Formula & Case & Method & Remark & Result \\
\hline
an O vacancy near the interface of nitrided SiO2 on Si(001) & 1.1 Å into the Si from interface 1, total charge 0, reaction: Si-Si + H2 → Si-H + H-Si & HSE06 + transition-state theory with a kT/h prefactor & one path at one site in one model; not checked against measurements & decadic logarithm of the forward rate constant in 1/s, corrected for zero-point energy, at 125 °C -9.8; decadic logarithm of the forward rate constant in 1/s, corrected for zero-point energy, at 400 °C -0.3; zero-point-corrected log10 of the reverse reaction rate in s⁻¹ at 125 °C -7.3; zero-point-corrected log10 of the reverse reaction rate in s⁻¹ at 400 °C 1.2 \\
a Si dangling bond (backed by three O) near the interface of SiO2 on the polar faces of 4H-SiC & 4.6 Å into the amorphous SiO2 from interface 1, the Si face, (0001), of 4H-SiC against SiO2, total charge 0, reaction: Si-Cl + H2O → Si-OH + HCl & HISS + transition-state theory with a kT/h prefactor & one path at one site in one model; the bonds that change differ from those named; an end point may not be fully relaxed; not checked against measurements & decadic logarithm of the forward rate constant in 1/s, corrected for zero-point energy, at 125 °C -5.0; decadic logarithm of the forward rate constant in 1/s, corrected for zero-point energy, at 400 °C 2.5 \\
Si₂Ge≡Ge• centre near the SiO$_2$/relaxed Si$_{0.75}$Ge$_{0.25}$(001) interface & 0.9 Å into the Si0.75Ge0.25 from interface 1, total charge +1, reaction: Ge-H + H in a bond of the channel → bare Ge + H2 & HSE06 + transition-state theory with a kT/h prefactor & one path at one site in one model; this method missed its lab check & decadic logarithm of the forward rate constant in 1/s, corrected for zero-point energy, at 125 °C 0.6; decadic logarithm of the forward rate constant in 1/s, corrected for zero-point energy, at 400 °C 5.8; zero-point-corrected log10 of the reverse reaction rate in s⁻¹ at 125 °C 8.9; zero-point-corrected log10 of the reverse reaction rate in s⁻¹ at 400 °C 10.8 \\